Task: estimate the PET-MAD-S 1.6 (machine-learned potential) result for PtPd3Te5Se3 in P1 (remark: doubtful: it includes the strain energy of another functional's geometry).
Answer: energy of mixing ΔE_mix (reference states: PtPd₃Te₈ and PtPd₃Se₈, both in space group C2/m) 0.818 meV atom⁻¹